Computed values

L12 ZrIr3 in Pm-3m was studied in a learned potential, Reuss's bound at 300 K, on a structure that the potential relaxed and DFT didn't, where its MLIP-predicted bulk modulus (Reuss average) at 300 K equals 282.1 GPa.
Within a learned potential, Reuss's bound at 300 K, on a structure that the potential relaxed and DFT didn't, the technetium zinc silicide Tc2ZnSi3 in Amm2 is found to have a MLIP-predicted bulk modulus (Reuss average) at 300 K of 211.8 GPa.
Within a learned potential, Reuss's bound at 300 K, on a structure that the potential relaxed and DFT didn't, hexagonal OsRe<sub>4</sub>WC<sub>3</sub> in P6<sub>3</sub>mc, No. 186 is found to have a MLIP-predicted bulk modulus (Reuss average) at 300 K of 396.0 GPa.
Within a learned potential, Reuss's bound at 300 K, on a structure that the potential relaxed and DFT didn't, orthorhombic HfSr<sub>2</sub>S<sub>4</sub> in Pbam, No. 55 is found to have a MLIP-predicted bulk modulus (Reuss average) at 300 K of 58.4 GPa.